| compound | system | theory | remark | result |
|---|---|---|---|---|
| gaseous OsF5⁺ | triplet, cation of: osmium pentafluoride | PBE0-D3(BJ)//ωB97X-D3(BJ) | the singlet is spin-contaminated, so the true gap is probably about twice this | relative electronic energy of the singlet (triplet = 0) 0.31 eV |
| gaseous RuBr3⁺ | triplet, cation of: ruthenium tribromide | ωB97M-V//ωB97X-D3(BJ) | the singlet is spin-contaminated, so the true gap is probably about twice this; a ground state's spin is unsure | relative electronic energy of the singlet (triplet = 0) 0.29 eV |
| gaseous WBr4 | name: tungsten tetrabromide | r²SCAN-D4//ωB97X-D3(BJ) | the singlet is spin-contaminated, so the true gap is probably about twice this | relative electronic energy of the singlet (triplet = 0) 0.37 eV |
| gaseous SOBr⁻ | triplet, anion of: bromooxosulfur | B2GP-PLYP-D3(BJ)//ωB97X-D3(BJ) | a ground state's spin is unsure | relative electronic energy of the singlet (triplet = 0) 0.16 eV |
| gaseous NCl2⁻ | triplet, in loosely held pieces, anion of: nitrogen dichloride | PBE0-D3(BJ)//ωB97X-D3(BJ) | - | relative electronic energy of the singlet (triplet = 0) 0.34 eV |
| gaseous NiCl2(NH3) | name: amminedichloronickel | r²SCAN-D4//ωB97X-D3(BJ) | the singlet is spin-contaminated, so the true gap may differ much | relative electronic energy of the singlet (triplet = 0) 0.45 eV |
| gaseous RuF2(CO) | name: carbonyldifluororuthenium | B2GP-PLYP-D3(BJ)//ωB97X-D3(BJ) | the singlet is spin-contaminated, so the true gap may differ much | relative electronic energy of the singlet (triplet = 0) 0.28 eV |
| gaseous Zr(NH2)⁺ | triplet, cation of: amidozirconium | PBE0-D3(BJ)//ωB97X-D3(BJ) | the singlet is spin-contaminated, so the true gap is probably about twice this | relative electronic energy of the singlet (triplet = 0) 0.25 eV |
| gaseous NiCl2(AsH3) | name: (arsine)dichloronickel | PBE0-D3(BJ)//ωB97X-D3(BJ) | the singlet is spin-contaminated, so the true gap may differ much | relative electronic energy of the singlet (triplet = 0) 0.38 eV |
| gaseous NI2⁻ | triplet, in loosely held pieces, anion of: nitrogen diiodide | B2GP-PLYP-D3(BJ)//ωB97X-D3(BJ) | - | relative electronic energy of the singlet (triplet = 0) 0.16 eV |
| gaseous Sn(OtBu)⁻ | triplet, anion of: (tert-butoxo)tin | ωB97M-V//ωB97X-D3(BJ) | the singlet is spin-contaminated, so the true gap is probably about twice this | relative electronic energy of the singlet (triplet = 0) 0.16 eV |
| gaseous VO(OiPr)2⁻ | triplet, anion of: diisopropoxooxovanadium | r²SCAN-D4//ωB97X-D3(BJ) | the singlet is spin-contaminated, so the true gap may differ much | relative electronic energy of the singlet (triplet = 0) 0.10 eV |
| gaseous Fe(dmbd)(CO)2 | name: dicarbonyl(2,3-dimethylbutadiene)iron | ωB97M-V//ωB97X-D3(BJ) | a ground state's spin is unsure | relative electronic energy of the singlet (triplet = 0) 0.09 eV |
| gaseous WO(OMe)⁻ | triplet, anion of: methoxooxotungsten | PBE0-D3(BJ)//ωB97X-D3(BJ) | the singlet is spin-contaminated, so the true gap is probably about twice this; a ground state's spin is unsure | relative electronic energy of the singlet (triplet = 0) 0.26 eV |
| gaseous Mo(MeCp)(NO) | name: (methylcyclopentadienyl)(nitrosyl)molybdenum | PBE0-D3(BJ)//ωB97X-D3(BJ) | a ground state's spin is unsure | relative electronic energy of the singlet (triplet = 0) 0.18 eV; E_elec(S = 2) − E_elec(S = 1) 0.37 eV |
| gaseous NbF2Cl2⁻ | triplet, anion of: dichlorodifluoroniobium | r²SCAN-D4//ωB97X-D3(BJ) | the singlet is spin-contaminated, so the true gap may differ much; a ground state's spin is unsure | relative electronic energy of the singlet (triplet = 0) -0.01 eV |
| gaseous Ir(MeCp)(CO) | name: carbonyl(methylcyclopentadienyl)iridium | PBE0-D3(BJ)//ωB97X-D3(BJ) | the singlet is spin-contaminated, so the true gap may differ much; a ground state's spin is unsure | relative electronic energy of the singlet (triplet = 0) 0.06 eV |
| gaseous ZrCpBr | name: bromo(cyclopentadienyl)zirconium | B2GP-PLYP-D3(BJ)//ωB97X-D3(BJ) | the singlet is spin-contaminated, so the true gap is probably about twice this | relative electronic energy of the singlet (triplet = 0) 0.14 eV |
| gaseous ZrHCl | name: chlorohydridozirconium | B2GP-PLYP-D3(BJ)//ωB97X-D3(BJ) | the singlet is spin-contaminated, so the true gap is probably about twice this | relative electronic energy of the singlet (triplet = 0) 0.14 eV |
| gaseous ReF4⁻ | triplet, anion of: rhenium tetrafluoride | ωB97M-V//ωB97X-D3(BJ) | the singlet is spin-contaminated, so the true gap may differ much; a ground state's spin is unsure | relative electronic energy of the singlet (triplet = 0) 0.37 eV |
| gaseous WCp(CO)⁺ | triplet, cation of: carbonyl(cyclopentadienyl)tungsten | ωB97M-V//ωB97X-D3(BJ) | the singlet is spin-contaminated, so the true gap is probably about twice this | relative electronic energy of the singlet (triplet = 0) 0.27 eV |
| gaseous Zr(NEt2)⁺ | triplet, rearranged, cation of: (diethylamido)zirconium | PBE0-D3(BJ)//ωB97X-D3(BJ) | the singlet is spin-contaminated, so the true gap is probably about twice this | relative electronic energy of the singlet (triplet = 0) 0.22 eV |
| gaseous MoOCl⁺ | triplet, cation of: chlorooxomolybdenum | B2GP-PLYP-D3(BJ)//ωB97X-D3(BJ) | the singlet is spin-contaminated, so the true gap is probably about twice this | relative electronic energy of the singlet (triplet = 0) 0.26 eV |
| gaseous TaF(OH)⁺ | triplet, cation of: fluoro(hydroxo)tantalum | PBE0-D3(BJ)//ωB97X-D3(BJ) | the singlet is spin-contaminated, so the true gap is probably about twice this | relative electronic energy of the singlet (triplet = 0) 0.17 eV |